{"compound": "gaseous PdCp2", "system": "name: bis(cyclopentadienyl)palladium", "method": "ωB97M-V//ωB97X-D3(BJ)", "remark": "not checked against measurements; spin-contaminated; lacks the spin-orbit correction", "anion VDE (rearranged anion structure) [eV]": 2.28}
{"compound": "gaseous TeMe(NEt2)", "system": "name: (diethylamido)(methyl)tellurium", "method": "PBE0-D3(BJ)//ωB97X-D3(BJ)", "remark": "not checked against measurements; an electronic state is unsure", "vertical detachment energy of the anion (weakly bound fragments) [eV]": 2.06}
{"compound": "gaseous TaCl2(OH)", "system": "name: dichloro(hydroxo)tantalum", "method": "PBE0-D3(BJ)//ωB97X-D3(BJ)", "remark": "not checked against measurements", "anion VDE (rearranged anion structure) [eV]": 1.35}
{"compound": "gaseous Ru(CO)3(NCMe)", "system": "name: (acetonitrile)tricarbonylruthenium", "method": "PBE0-D3(BJ)//ωB97X-D3(BJ)", "remark": "not checked against measurements", "anion VDE (rearranged anion structure) [eV]": 1.94}
{"compound": "gaseous Ta(NtBu)(NH2)", "system": "name: amido(tert-butylimido)tantalum", "method": "CCSD(T)//ωB97X-D3(BJ)", "remark": "not checked against measurements", "anion vertical detachment energy [eV]": 1.26}
{"compound": "gaseous CoCp(PMe3)", "system": "name: (cyclopentadienyl)(trimethylphosphine)cobalt", "method": "ωB97M-V//ωB97X-D3(BJ)", "remark": "not checked against measurements; more diffuse functions might bind the anion more; the ion is at best metastable", "anion vertical detachment energy [eV]": 0.11}
{"compound": "gaseous TiF4(AsH3)", "system": "name: (arsine)tetrafluorotitanium", "method": "CCSD(T)//ωB97X-D3(BJ)", "remark": "not checked against measurements; a large triples correction", "anion vertical detachment energy [eV]": 2.78}
{"compound": "gaseous Cu(dmae)2", "system": "name: bis(2-dimethylaminoethoxo)copper", "method": "ωB97M-V//ωB97X-D3(BJ)", "remark": "not checked against measurements; the double hybrid and the other functionals disagree", "anion VDE (rearranged anion structure) [eV]": 2.78}